trigonal TlGeSbBr6 (P312)
functional: SCAN+rVV10
me*: 0.51 m_e

rhombohedral In3GaAl3As7 (R3m)
functional: r2SCAN meta-GGA
me*: 0.07 m_e

tetragonal Na2InH5 (P4/mmm)
functional: AM05
me*: 0.38 m_e

cubic Mg6TiO8 (Fm-3m), +1% uniaxial deformation along [001]
functional: HSE06 hybrid DFT
remark: doubtful
me*: 2.81 m_e

orthorhombic AgHgSI (Pmma), ε_biax = +1.6% in the (001) plane
functional: LMBJ
me*: 0.37 m_e

cubic Sr2HfPtO6 (Fm-3m)
functional: vdW-DF-C09
remark: doubtful
me*: 0.44 m_e

tetragonal Ta4Ir5P5 (I-4), pressure: 4 GPa
functional: DFT (PBEsol)
remark: doubtful
me*: 0.49 m_e

YOCl (Pmmn)
functional: r2SCAN+D3(BJ)
me*: 0.90 m_e

rhombohedral SrReF6 (R-3)
functional: DFT (PBEsol)
remark: doubtful
me*: 3.69 m_e

rhombohedral S, pressure: 1.5 GPa
functional: DFT-LDA
remark: doubtful
me*: 0.42 m_e

rhombohedral MgZnPbMnO6 (R3)
functional: DFT-LDA
me*: 0.92 m_e

rhombohedral In2AlB2N5 (R3m)
functional: DFT (PBEsol)
me*: 0.21 m_e

Ga2Si2O7 (C2/m)
functional: HSEsol
me*: 0.39 m_e

Cd2Al3GaSe8 (C2)
functional: mBEEF
me*: 0.22 m_e

gamma-Ge3N4 (Fd-3m)
functional: BLYP+D3(BJ)
me*: 0.15 m_e

trigonal MgCdZn4Se6 (P3m1), -0.75% uniaxial deformation along [1-100]
functional: HSE06 hybrid DFT
me*: 0.14 m_e

rhombohedral ordered Sc0.25Al0.75N (R3m), ε_biax = -2.25% in the (11-20) plane, all other strains zero
functional: r2SCAN meta-GGA
me*: 1.11 m_e

orthorhombic MgZnNa4Si2Se8 (Amm2), pressure: 3 GPa
functional: mBJ
me*: 0.38 m_e

monoclinic C5H13Cl3N2Zn (P2_1)
functional: r2SCAN+D3(BJ)
remark: doubtful: the cell isn't fully relaxed
me*: 1.15 m_e

InAl3AsPSb2 (I212121)
functional: DFT (PBEsol)
me*: 0.12 m_e

monoclinic C6HF5O (Cc), -1% uniaxial deformation along [100]
functional: rVV10
me*: 0.64 m_e

monoclinic CH7P7O4 (Pc)
functional: r2SCAN+D3(BJ)
me*: 2.51 m_e

tetragonal ordered AlP0.5Sb0.5 (I-42d), -1.6% uniaxial deformation along [100]
functional: r2SCAN meta-GGA
me*: 0.35 m_e

trigonal ScGaAl2O6 (P-3m1), lattice fixed to that of ScInAl2O6
functional: DFT (PBEsol)
me*: 0.41 m_e

InAl5P5Sb (Cm)
functional: DFT (PBEsol)
remark: doubtful
me*: 0.33 m_e

GeSi5 (P-3m1)
functional: GFN1-xTB (tight binding)
me*: 0.34 m_e

C10H6S2 (P-1)
functional: SCC-DFTB+LJ (tight binding)
remark: doubtful
me*: 7.26 m_e

rhombohedral In6WO12 (R-3), +3.6% strain along [0001], no Poisson relaxation
functional: r2SCAN meta-GGA
me*: 0.25 m_e

BaAl2ZrO6 (P21/c), at 10 GPa
functional: r2SCAN+rVV10
me*: 0.87 m_e

cubic KBaHgSb (P-43m)
functional: DFT (PBEsol)
me*: 0.25 m_e

tetragonal BAs (P4_2/mnm)
functional: GFN1-xTB (tight binding)
me*: 0.47 m_e

trigonal LaHfBiO6 (P312)
functional: SCAN
me*: 0.59 m_e